Computed values

PBEsol gives rhombohedral TiHfCN in R3m, rhombohedral a theoretical electronic band gap of 0.00 eV.

SCAN predicts that tetragonal ZnSnAs2 (zinc tin arsenide) in P-4m2, tetragonal (on the lattice of ZnSnP2) has a theoretical electronic band gap of 0.41 eV. Measurements on unstrained ZnSnAs2 (sphalerite) find a band gap of 0.7 eV (298 K, approximate, high-temperature form).

HSE06 gives high-pressure clinoenstatite (MgSiO3) in C2/c (-0.75% biaxial strain in the (001) plane) a theoretical electronic band gap of 6.68 eV. In experiments on unstrained MgSiO3 (enstatite, Pbca), the band gap is 8.8 eV (300 K, normal-incidence specular reflectance).

LDA+SOC gives trigonal barium disilicide (-0.8% uniaxial strain along [11-20]) a theoretical electronic band gap of 0.00 eV. In experiments on unstrained BaSi2 (Pnma), the band gap is 1.3 eV.